DFT results

At the r2SCAN+rVV10 level, melt-quenched amorphous Ge$_{9}$Sb$_{15}$Te$_{32}$S$_{44}$ (remark: a learned potential made the glass) shows a c$_{v}$ (harmonic, 500 K) of 0.305 J/(g K) and a c$_{v}$ (harmonic, 600 K) of 0.307 J/(g K). At the r2SCAN+rVV10 level, melt-quenched amorphous (Al$_{2}$O$_{3}$)$_{0.281}$(SnO$_{2}$)$_{0.519}$(In$_{2}$O$_{3}$)$_{0.2}$ (remark: a learned potential made the glass) shows a c$_{v}$ (harmonic, 500 K) of 0.532 J/(g K) and a c$_{v}$ (harmonic, 600 K) of 0.553 J/(g K). At the r2SCAN+rVV10 level, amorphous Al56Zr17La16Ti11 oxide (remark: a learned potential made the glass) shows a c$_{v}$ (harmonic, 100 K) of 0.193 J/(g K), a c$_{v}$ (harmonic, 150 K) of 0.312 J/(g K), a c$_{v}$ (harmonic, 200 K) of 0.411 J/(g K), a c$_{v}$ (harmonic, 250 K) of 0.489 J/(g K), a c$_{v}$ (harmonic, 300 K) of 0.548 J/(g K) and a c$_{v}$ (harmonic, 400 K) of 0.628 J/(g K). According to r2SCAN+rVV10, melt-quenched amorphous (ZnO)$_{0.721}$(Ga$_{2}$O$_{3}$)$_{0.093}$(GeO$_{2}$)$_{0.186}$ (remark: a learned potential made the glass) has a c$_{v}$ (harmonic, 100 K) of 0.230 J/(g K), a c$_{v}$ (harmonic, 150 K) of 0.327 J/(g K), a c$_{v}$ (harmonic, 200 K) of 0.401 J/(g K), a c$_{v}$ (harmonic, 250 K) of 0.456 J/(g K), a c$_{v}$ (harmonic, 300 K) of 0.496 J/(g K) and a c$_{v}$ (harmonic, 400 K) of 0.548 J/(g K). According to DFT (r2SCAN), a-Ni$_{56}$Co$_{29}$Si$_{15}$ (remark: a learned potential made the glass; some cells are partly ordered) has a c$_{v}$ (harmonic, 100 K) of 0.238 J/(g K), a c$_{v}$ (harmonic, 150 K) of 0.327 J/(g K), a c$_{v}$ (harmonic, 200 K) of 0.375 J/(g K), a c$_{v}$ (harmonic, 250 K) of 0.402 J/(g K), a c$_{v}$ (harmonic, 300 K) of 0.418 J/(g K) and a c$_{v}$ (harmonic, 400 K) of 0.436 J/(g K). According to r2SCAN+rVV10, melt-quenched amorphous (SiO$_{2}$)$_{0.701}$(Al$_{2}$O$_{3}$)$_{0.299}$ (remark: a learned potential made the glass) has a c$_{v}$ (harmonic, 100 K) of 0.253 J/(g K), a c$_{v}$ (harmonic, 150 K) of 0.412 J/(g K), a c$_{v}$ (harmonic, 200 K) of 0.549 J/(g K), a c$_{v}$ (harmonic, 250 K) of 0.664 J/(g K), a c$_{v}$ (harmonic, 300 K) of 0.758 J/(g K) and a c$_{v}$ (harmonic, 400 K) of 0.898 J/(g K). According to r2SCAN+rVV10, melt-quenched amorphous Ga$_{17}$Te$_{50}$S$_{33}$ (remark: a learned potential made the glass; the alloy has partly unmixed) has a c$_{v}$ (harmonic, 100 K) of 0.197 J/(g K), a c$_{v}$ (harmonic, 150 K) of 0.233 J/(g K), a c$_{v}$ (harmonic, 200 K) of 0.253 J/(g K), a c$_{v}$ (harmonic, 250 K) of 0.264 J/(g K), a c$_{v}$ (harmonic, 300 K) of 0.271 J/(g K) and a c$_{v}$ (harmonic, 400 K) of 0.279 J/(g K). At the r2SCAN+rVV10 level, melt-quenched amorphous (In$_{2}$O$_{3}$)$_{0.835}$(HfO$_{2}$)$_{0.165}$ (remark: a learned potential made the glass) shows a c$_{v}$ (harmonic, 500 K) of 0.399 J/(g K) and a c$_{v}$ (harmonic, 600 K) of 0.410 J/(g K). According to DFT (r2SCAN), a-Mo$_{50}$Ta$_{18}$Si$_{32}$ (remark: a learned potential made the glass) has a c$_{v}$ (harmonic, 500 K) of 0.268 J/(g K) and a c$_{v}$ (harmonic, 600 K) of 0.271 J/(g K). According to r2SCAN+rVV10, melt-quenched amorphous Ge$_{42}$Se$_{58}$ (remark: a learned potential made the glass) has a c$_{v}$ (harmonic, 100 K) of 0.225 J/(g K), a c$_{v}$ (harmonic, 150 K) of 0.270 J/(g K), a c$_{v}$ (harmonic, 200 K) of 0.292 J/(g K), a c$_{v}$ (harmonic, 250 K) of 0.303 J/(g K), a c$_{v}$ (harmonic, 300 K) of 0.310 J/(g K) and a c$_{v}$ (harmonic, 400 K) of 0.317 J/(g K). According to r2SCAN+rVV10, melt-quenched amorphous (SiO$_{2}$)$_{0.58}$(ZnO)$_{0.33}$(SrO)$_{0.09}$ (remark: a learned potential made the glass) has a c$_{v}$ (harmonic, 100 K) of 0.255 J/(g K), a c$_{v}$ (harmonic, 150 K) of 0.371 J/(g K), a c$_{v}$ (harmonic, 200 K) of 0.464 J/(g K), a c$_{v}$ (harmonic, 250 K) of 0.539 J/(g K), a c$_{v}$ (harmonic, 300 K) of 0.600 J/(g K) and a c$_{v}$ (harmonic, 400 K) of 0.689 J/(g K). According to r2SCAN+rVV10, melt-quenched amorphous Ge$_{17}$Se$_{83}$ (remark: a learned potential made the glass) has a c$_{v}$ (harmonic, 500 K) of 0.314 J/(g K) and a c$_{v}$ (harmonic, 600 K) of 0.316 J/(g K). According to r2SCAN+rVV10, melt-quenched amorphous (Ta$_{2}$O$_{5}$)$_{0.724}$(HfO$_{2}$)$_{0.276}$ (remark: a learned potential made the glass) has a c$_{v}$ (harmonic, 500 K) of 0.342 J/(g K) and a c$_{v}$ (harmonic, 600 K) of 0.355 J/(g K). According to r2SCAN+rVV10, amorphous Zn50Hf25Mg25 oxide (remark: a learned potential made the glass) has a c$_{v}$ (harmonic, 100 K) of 0.184 J/(g K), a c$_{v}$ (harmonic, 150 K) of 0.272 J/(g K), a c$_{v}$ (harmonic, 200 K) of 0.339 J/(g K), a c$_{v}$ (harmonic, 250 K) of 0.388 J/(g K), a c$_{v}$ (harmonic, 300 K) of 0.424 J/(g K) and a c$_{v}$ (harmonic, 400 K) of 0.467 J/(g K). At the r2SCAN+rVV10 level, amorphous Zr82Sc18 oxide (remark: a learned potential made the glass) shows a c$_{v}$ (harmonic, 500 K) of 0.573 J/(g K) and a c$_{v}$ (harmonic, 600 K) of 0.591 J/(g K). At the r2SCAN+rVV10 level, melt-quenched amorphous Si$_{0.61}$Al$_{0.15}$Mg$_{0.13}$B$_{0.11}$O$_{0.764}$N$_{0.651}$ (remark: a learned potential made the glass) shows a c$_{v}$ (harmonic, 500 K) of 1.01 J/(g K) and a c$_{v}$ (harmonic, 600 K) of 1.07 J/(g K).